First-principles data

Calculations on InPOS3 [P1] with PBEsol yield a Hill-averaged shear modulus G_H of 11.58 GPa, a Hill-averaged Young's modulus of 29.01 GPa, a ν_H of 0.253, a longitudinal sound speed in the polycrystalline material of 3.324 km s⁻¹ and a polycrystalline transverse sound velocity of 1.912 km s⁻¹.